Simulation summary

crystal; case; method; remark; result
amorphous InGaZnO4 of low density (4.75 g/cm³); "O atom (bonded to 1 In, 1 Ga and 2 Zn; 2.71 Å from the defect) at an O vacancy holding one H (charge -1; as H on metal; the missing O was bonded to 2 In, 1 Ga and 1 Zn; nearest metals Ga at 1.7 Å, Zn at 2.6 Å, In at 2.6 Å, In at 3.0 Å and Zn at 3.4 Å)"; r²SCAN; "such values missed their lab check; a learned potential made the glass; it may ionize in a larger cell; metals trap two of the electrons, and in HSE06 such forms are almost never as stable as charge +1; includes a lasting rearrangement of the glass"; "¹⁷O quadrupole coupling C_Q (eQV_zz/h) 2.20 MHz; asymmetry parameter η of the electric field gradient tensor 0.89"
a-InGaZnO (In:Ga:Zn = 1:3:6); "O atom (bonded to 1 In, 1 Ga and 2 Zn; 2.77 Å from the defect) at interstitial H (charge +1; as a hydroxyl; nearest metals Zn at 2.5 Å, In at 2.5 Å, Zn at 2.8 Å, In at 2.8 Å and Zn at 2.8 Å)"; r²SCAN; "such values missed their lab check; a learned potential made the glass"; "¹⁷O quadrupole coupling C_Q (eQV_zz/h) 2.97 MHz; asymmetry parameter η of the electric field gradient tensor 0.69"
amorphous In-Ga-Zn oxide (In:Ga:Zn = 10:1:1); "O atom (bonded to 2 In and 1 Ga; 3.59 Å from the defect) at an O vacancy holding one H (charge -1; as H on metal; the missing O was bonded to 3 In; nearest metals Ga at 1.6 Å, In at 2.1 Å, In at 2.1 Å, In at 2.2 Å and In at 3.9 Å)"; HSE06 on r2SCAN geometries; "such values missed their lab check; a learned potential made the glass; it may ionize in a larger cell; metals trap two of the electrons, and in HSE06 such forms are almost never as stable as charge +1"; ¹⁷O quadrupole coupling C_Q (eQV_zz/h) 4.76 MHz
a-InGaZnO (In:Ga:Zn = 2:1:1); O atom (bonded to 4 In at 2.15 to 2.47 Å), melt-quench model no. 7, without defects; r2SCAN with semicore states; "such values missed their lab check; a learned potential made the glass"; ¹⁷O quadrupole coupling C_Q (eQV_zz/h) -1.50 MHz
amorphous In-Zn oxide (In:Zn = 1:1); "O atom (bonded to 3 In and 1 Zn; to 2 In and 2 Zn without the defect; 2.68 Å from the defect) at an O vacancy holding one H (charge -1; as H on metal; the missing O was bonded to 2 In and 1 Zn; nearest metals In at 1.6 Å, In at 1.8 Å, Zn at 2.3 Å, In at 3.2 Å and In at 3.3 Å)"; r²SCAN; "such values missed their lab check; a learned potential made the glass; the structure isn't a minimum in HSE06; it may ionize in a larger cell; metals trap two of the electrons, and in HSE06 such forms are almost never as stable as charge +1"; "¹⁷O quadrupole coupling C_Q (eQV_zz/h) 2.46 MHz; asymmetry parameter η of the electric field gradient tensor 0.63"
amorphous In-Ga-Zn oxide (In:Ga:Zn = 3:1:2); "O atom (bonded to 3 In and 1 Ga; 2.81 Å from the defect) at interstitial H (charge -1; as H on metal; nearest metals Zn at 1.6 Å, Zn at 1.7 Å, Ga at 3.1 Å, In at 3.3 Å and In at 3.3 Å)"; LAK on r2SCAN geometries; "such values missed their lab check; a learned potential made the glass; usually not the lowest form at this charge"; ¹⁷O quadrupole coupling C_Q (eQV_zz/h) 3.64 MHz
a-InGaZnO (In:Ga:Zn = 4:2:3); "O atom (bonded to 1 In and 2 Ga; 3.16 Å from the defect) at an O vacancy holding two H (charge 0; as two H on metals; the missing O was bonded to 2 In and 2 Ga; nearest metals Ga at 1.7 Å, Ga at 2.2 Å, In at 2.4 Å, In at 2.4 Å and Zn at 3.6 Å)"; HSE06 on r2SCAN geometries; "such values missed their lab check; a learned potential made the glass"; ¹⁷O quadrupole coupling C_Q (eQV_zz/h) 6.21 MHz
amorphous InGaO_x (In/Ga = 1/5); O atom (bonded to 3 Ga at 1.84 to 1.97 Å), melt-quench model no. 1, without defects; HSE06 on r2SCAN geometries; "such values missed their lab check; a learned potential made the glass"; ¹⁷O quadrupole coupling C_Q (eQV_zz/h) 4.92 MHz
a-InGaZnO (In:Ga:Zn = 3:1:1); O atom (bonded to 3 In and 1 Zn at 2.02 to 2.61 Å), melt-quench model no. 4, without defects; HSE06 on r2SCAN geometries; "such values missed their lab check; a learned potential made the glass"; ¹⁷O quadrupole coupling C_Q (eQV_zz/h) 3.32 MHz
amorphous GaZnO_x (Ga/Zn = 1/1); "O atom (bonded to 1 Ga and 3 Zn; 2.81 Å from the defect) at an O vacancy holding one H (charge -1; as H on metal; the missing O was bonded to 2 Ga and 2 Zn; nearest metals Ga at 1.3 Å, Zn at 1.8 Å, Zn at 2.1 Å, Zn at 3.2 Å and Zn at 3.4 Å)"; HSE06 on r2SCAN geometries; "such values missed their lab check; a learned potential made the glass; metals trap two of the electrons, and in HSE06 such forms are almost never as stable as charge +1"; ¹⁷O quadrupole coupling C_Q (eQV_zz/h) 2.66 MHz
amorphous Ga2O3; O atom (bonded to 3 Ga at 1.84 to 1.90 Å) (the lower in coupling of 2 such), defect-free, quenched sample 1; r²SCAN; "such values missed their lab check; a learned potential made the glass"; "¹⁷O quadrupole coupling C_Q (eQV_zz/h) 3.67 MHz; asymmetry parameter η of the electric field gradient tensor 0.45"
amorphous GaZnO_x (Ga/Zn = 1/2); "O atom (bonded to 1 Ga and 3 Zn; 2.61 Å from the defect) at an O vacancy holding one H (charge +1; as H on metal; the missing O was bonded to 1 Ga and 3 Zn; nearest metals Ga at 1.8 Å, Zn at 1.9 Å, Zn at 2.4 Å, Zn at 3.0 Å and Zn at 3.2 Å)"; HSE06 on r2SCAN geometries; "such values missed their lab check; a learned potential made the glass"; ¹⁷O quadrupole coupling C_Q (eQV_zz/h) -2.49 MHz
amorphous In-Ga-Zn oxide (In:Ga:Zn = 2:2:1); O atom (bonded to 3 In and 1 Zn at 1.96 to 2.36 Å), defect-free, quenched sample 7; r²SCAN; "such values missed their lab check; a learned potential made the glass"; "¹⁷O quadrupole coupling C_Q (eQV_zz/h) -3.19 MHz; asymmetry parameter η of the electric field gradient tensor 0.17"
a-InGaZnO (In:Ga:Zn = 1:1:4); "O atom (bonded to 1 Ga and 2 Zn; to 1 Ga and 3 Zn without the defect; 3.51 Å from the defect) at an O vacancy holding one H (charge -1; as H on metal; the missing O was bonded to 4 Zn; nearest metals Zn at 1.5 Å, Zn at 1.7 Å, In at 2.1 Å, Zn at 2.7 Å and Zn at 3.3 Å)"; LAK on r2SCAN geometries; "such values missed their lab check; a learned potential made the glass; it may ionize in a larger cell; metals trap two of the electrons, and in HSE06 such forms are almost never as stable as charge +1"; ¹⁷O quadrupole coupling C_Q (eQV_zz/h) 3.68 MHz
amorphous In-Ga oxide (In:Ga = 1:1); O atom (bonded to 2 In at 2.00 to 2.04 Å), defect-free, quenched sample 4; HSE06 on r2SCAN geometries; "such values missed their lab check; a learned potential made the glass"; ¹⁷O quadrupole coupling C_Q (eQV_zz/h) 6.13 MHz
amorphous InZnO_x (In/Zn = 1/3); "O atom (bonded to 1 In and 3 Zn; 3.94 Å from the defect) at an O vacancy holding two H (charge +2; as one H on metal and a hydroxyl; the missing O was bonded to 2 In and 2 Zn; nearest metals Zn at 1.8 Å, Zn at 2.3 Å, In at 2.5 Å, In at 2.6 Å and Zn at 2.8 Å)"; HSE06 on r2SCAN geometries; "such values missed their lab check; a learned potential made the glass"; ¹⁷O quadrupole coupling C_Q (eQV_zz/h) -2.10 MHz
amorphous In-Ga-Zn oxide (In:Ga:Zn = 1:2:1); "O atom (bonded to 1 In, 1 Ga and 2 Zn; 3.18 Å from the defect) at an O vacancy holding two H (charge +2; as one H on metal and a hydroxyl; the missing O was bonded to 1 In, 2 Ga and 1 Zn; nearest metals Zn at 1.8 Å, In at 2.0 Å, Ga at 2.4 Å, Ga at 2.8 Å and Ga at 3.2 Å)"; r²SCAN; "such values missed their lab check; a learned potential made the glass; includes a lasting rearrangement of the glass"; "¹⁷O quadrupole coupling C_Q (eQV_zz/h) 2.61 MHz; asymmetry parameter η of the electric field gradient tensor 0.50"
amorphous InZnO_x (In/Zn = 2/1); O atom (bonded to 3 In and 1 Zn at 1.98 to 2.34 Å), melt-quench model no. 2, without defects; r2SCAN with semicore states; "such values missed their lab check; a learned potential made the glass"; ¹⁷O quadrupole coupling C_Q (eQV_zz/h) -1.75 MHz
amorphous GaZnO_x (Ga/Zn = 5/1); O atom (bonded to 2 Ga and 1 Zn at 1.84 to 1.98 Å), melt-quench model no. 1, without defects; LAK on r2SCAN geometries; "such values missed their lab check; a learned potential made the glass"; ¹⁷O quadrupole coupling C_Q (eQV_zz/h) 5.79 MHz
a-InGaZnO (In:Ga:Zn = 1:4:1); "O atom (bonded to 3 Ga and 1 Zn; 2.92 Å from the defect) at an O vacancy (charge 0; the missing O was bonded to 1 In and 2 Ga; nearest metals Ga at 1.3 Å, Ga at 1.7 Å, In at 2.5 Å, Ga at 3.1 Å and Ga at 3.4 Å)"; HSE06 on r2SCAN geometries; "such values missed their lab check; a learned potential made the glass"; ¹⁷O quadrupole coupling C_Q (eQV_zz/h) 2.64 MHz
a-InGaZnO (In:Ga:Zn = 1:3:2); "O atom (bonded to 1 In, 1 Ga and 1 Zn; 2.83 Å from the defect) at an O vacancy holding one H (charge -1; as H on metal; the missing O was bonded to 3 Ga; nearest metals Ga at 1.4 Å, In at 2.1 Å, Zn at 2.4 Å, Ga at 3.3 Å and Ga at 3.4 Å)"; LAK on r2SCAN geometries; "such values missed their lab check; a learned potential made the glass; metals trap two of the electrons, and in HSE06 such forms are almost never as stable as charge +1"; ¹⁷O quadrupole coupling C_Q (eQV_zz/h) 4.56 MHz
amorphous Ga-Zn oxide (Ga:Zn = 1:5); "O atom (bonded to 4 Zn; 3.76 Å from the defect) at interstitial H (charge -1; as a hydroxyl; nearest metals Zn at 2.4 Å, Zn at 2.4 Å, Zn at 2.6 Å, Zn at 2.6 Å and Zn at 3.3 Å)"; r²SCAN; "such values missed their lab check; a learned potential made the glass; it may ionize in a larger cell; metals trap two of the electrons, and in HSE06 such forms are almost never as stable as charge +1; includes a lasting rearrangement of the glass"; "¹⁷O quadrupole coupling C_Q (eQV_zz/h) -0.55 MHz; asymmetry parameter η of the electric field gradient tensor 0.84"
a-InGaZnO (In:Ga:Zn = 5:1:3); O atom (bonded to 4 In at 2.10 to 2.23 Å), melt-quench model no. 1, without defects; LAK on r2SCAN geometries; "such values missed their lab check; a learned potential made the glass"; ¹⁷O quadrupole coupling C_Q (eQV_zz/h) 2.38 MHz
a-InGaZnO (In:Ga:Zn = 1:1:2); "O atom (bonded to 2 Ga and 1 Zn; 2.59 Å from the defect) at interstitial H (charge -1; as H on metal; nearest metals Ga at 1.6 Å, Ga at 2.4 Å, In at 2.4 Å, Zn at 2.5 Å and Zn at 3.2 Å)"; LAK on r2SCAN geometries; "such values missed their lab check; a learned potential made the glass; usually not the lowest form at this charge"; ¹⁷O quadrupole coupling C_Q (eQV_zz/h) 6.58 MHz